When Hg4CdSTe4 in Cm, no. 8 is calculated with PBEsol, the atomic volume is 32.5 Å³ per atom.
We ran PET-OMat-S (machine-learned potential) on intermetallic Fe4CoNi2 in R-3m, no. 166 and found that its K0 is 166 GPa.
When SnSi9 in Cm is calculated with r2SCAN, the lattice parameter a is 13.00 Å, the b-axis length is 3.920 Å and the c-axis lattice parameter is 9.610 Å.
We ran PBEsol on RuPdSi4 in R-3m and found that its average DOS within approximately ±0.4 eV of the Fermi level is 0.352 states/eV per atom.
We ran rev-vdW-DF2 on Sc2AlIn3N6 in Cm (remark: doubtful) and found that its hole eff. mass (directional harmonic avg.) is 1.018 m_e.
When the (100) surface of ZrCoNiSi2 in I-4m2 (7.4 Å film) is calculated with PBEsol, the work function φ is 4.44 eV.
We ran PBE on Ga6AsN5 in P31m, no. 157 and found that its hole eff. mass (directional harmonic avg.) is 0.341 m_e.
When a (110)-oriented surface of CuP2 (copper phosphide) in P21/c, no. 14 (10.6 Å film) is calculated with PW91, the work function φ is 4.69 eV.
When a (001)-oriented surface of AgP2 (silver phosphide) in P21/c, no. 14 (18.1 Å film) is calculated with r2SCAN+D4, the CBM depth below vacuum is 4.96 eV.
We ran PBE+D3(BJ) on Pt4SSe3Te4 in P3m1, no. 156 and found that its lattice parameter a is 3.898 Å and its c-axis lattice parameter is 19.48 Å.
When a 2D sheet of 2H-TaS2 (1 layer) is calculated with vdW-DF-cx, the heat of formation is -1.21 eV atom⁻¹.
We ran PBEsol on Ca2GaTaO6 (calcium gallium tantalum oxide) in I4/m, no. 87 and found that its heat of formation is -2.86 eV atom⁻¹.